First-principles data

With RPBE//r2SCAN+rVV10, we obtain for a neutral S atom on Si's site in hydrogen-terminated Si(001)-2×1 surface, in-plane strain +3.0% (positive = tensile) (in-plane supercell area 2.51 nm²) (remark: r2SCAN+rVV10 missed its lab check; may include the trapping of the dopant's carrier; the dopant has lost some of that site's bonds) a segregation energy from the ninth to the sixth atomic layer, negative if favourable of 0.02 eV.

Calculations on a neutral Pb atom on Si's site in clean Si(001)-(2×1) modelled with a four-dimer supercell (in-plane supercell area 1.18 nm²) with rev-vdW-DF2//r2SCAN+rVV10 (remark: r2SCAN+rVV10 missed its lab check) yield a segregation energy from the ninth to the sixth atomic layer, negative if favourable of -0.04 eV.